First-principles data

When CdMnTe$_2$ (#12) is calculated with MACE-MPA-0 (machine-learned potential), the θ$_D$^el is 188.0 K.